Computed values

crystal; space group; functional; result
HgCdP4N8; C2, no. 5; r2SCAN; compression modulus 161 GPa
ZnCr2TeSe3; Imm2, no. 44; r2SCAN; "maximum atomic magnetic moment μ_max 2.94 μ_B; saturation magnetization 0.00 T; ferromagnetic stabilization energy relative to the lowest competing magnetic order -3 meV per magnetic atom"